{"formula": "antiperovskite Ca3NBi", "sg": "Pm-3m", "xc": "HSEsol", "calculated minimum vertical band gap [eV]": 1.002}
{"formula": "Se3Cl2", "sg": "#14", "xc": "PBE+D3(BJ)", "remark": "doubtful", "harmonic mean of the directional hole effective masses [m_e]": 1.183}